Task: estimate the HSE06 with spin–orbit coupling result for the Ge/Ge0.375Si0.625 interface, strained to Ge (001).
Answer: Ec(Si0.625Ge0.375) - Ec(Ge) -0.459 eV, Ev(Ge) - Ev(Si0.625Ge0.375) 0.346 eV, calculated band gap Eg of Ge 0.716 eV and calculated band gap Eg of Ge0.375Si0.625 0.602 eV

Task: estimate the r2SCAN result for Ge (111) contacted by PtGe.
Answer: interface energy E_int 0.69 J m-2